the gas-phase abstraction Ir(acac)(cod) + H → Ir(cyclo[CH2CH2CHCHCH2CHCHCH])(acac) + H2 (acac: acetylacetonate, cod: 1,5-cyclooctadiene) was studied in PBE0-D3(BJ)//ωB97X-D3(BJ) (remark: the same calculation in ωB97M-V missed its lab check on activation energies), where its activation enthalpy at 298 K (from separated reactants, doublet path) equals 2.5 kJ/mol. the gas-phase reaction Mo(CO)5 + Si(NH2)4 → MoH(NHSi(NH2)3)(CO)5 (second reactant: a molecular model of an amino group; surface modeled: silicon nitride) was studied in r2SCAN-D4//ωB97X-D3(BJ) (remark: not checked against measurements), where its activation enthalpy at 298 K (from separated reactants, singlet path) equals 88.5 kJ/mol. Within CCSD(T)//PBE0-D3(BJ), the gas-phase reaction SnH3(NiPr2) → SnH2 + HNiPr2 (remark: not checked against measurements) is found to have an activation enthalpy at 298 K (one step) of 175.6 kJ/mol. the gas-phase reaction Sb(NEtMe)3 + NH3 → Sb(NH2)(NEtMe)2 + HNEtMe was studied in ωB97M(2)//PBE0-D3(BJ) (remark: not checked against measurements; the barrier from the reactants' complex may be much higher), where its activation enthalpy at 298 K (one step, from separated reactants) equals 79.4 kJ/mol. Within PBE0-D3(BJ)//ωB97X-D3(BJ), the gas-phase addition MoO2F2 + HI → MoO(OH)F2I (remark: not checked against measurements) is found to have an activation enthalpy at 298 K (from separated reactants, singlet path) of 43.2 kJ/mol. the gas-phase reaction Sb(SiMe3)3 + HF → Sb(SiMe3)2F + SiHMe3 was studied in PBE0-D3(BJ) (remark: not checked against measurements; the barrier from the reactants' complex may be much higher), where its activation enthalpy at 298 K (one step, from separated reactants) equals 188.3 kJ/mol and its activation entropy at 298 K and 1 bar (one step, from separated reactants) equals -125 J/(mol K). the gas-phase reaction Sn(OMe)4 + HF → SnF(OMe)3 + MeOH was studied in ωB97M(2)//PBE0-D3(BJ) (remark: not checked against measurements; the saddle lies below the separated products; the reactants first form a complex; the barrier from the reactants' complex may be much higher), where its activation enthalpy at 298 K (one step, from separated reactants) equals -34.1 kJ/mol. Within PW6B95-D3(BJ)//ωB97X-D3(BJ), the gas-phase addition reaction of MoO₂Cl₂ with H₂ giving Mo(OH)₂Cl₂ (remark: not checked against measurements) is found to have an activation enthalpy at 298 K (from separated reactants, singlet path) of 205.5 kJ/mol.